Computed values

* Ge(100)-(2×1), with one H on each dimer atom, band of the Ge-H stretch of GeH bonded to three Ge (4 modes per cell) at the reacting site after the step Ge-H* + Hf(NEtMe)4 → Ge-Hf(NEtMe)3* + HNEtMe, 1.3 nm² cell: rev-vdW-DF2 (remark: the product may have lower forms) harmonic wavenumber (intensity-weighted mean) 1946 cm-1